Simulation summary

r²SCAN+rVV10 predicts that a surface O atom (bonded to H and Si, and to Hf of the adsorbate; donating an H bond to O; 0.1 Å below the adsorbate-free surface's top heavy atom) beside the adsorbed product of the step O-H* + HfI4 → O-HfI3* + HI on α-cristobalite SiO2(101) with 4.9 single silanols per nm² (coverage 0.61 per nm²) (remark: the product may have lower forms) has an internuclear distance of the oxygen-hydrogen bond of 0.98 Å, an internuclear distance of the oxygen-silicon bond of 1.68 Å, an interatomic distance of the O-Hf bond (substrate to adsorbate) of 2.35 Å and a H···O distance of the donated hydrogen bond of 2.09 Å.